| Compound | Symmetry | Case | Functional | Result |
|---|---|---|---|---|
| Al9 Pt2 Sr1 | P6/mmm | - | PBEsol | cell volume per atom 19.0 A^3/atom |
| ordered Ta₀.₇₅Nb₀.₂₅CoGe | P-43m | uniaxial strain ε = +0.5% along [110] | HSE06 | lowest optical-branch frequency at the BZ center (negative for an imaginary mode) 119.4 cm⁻¹ |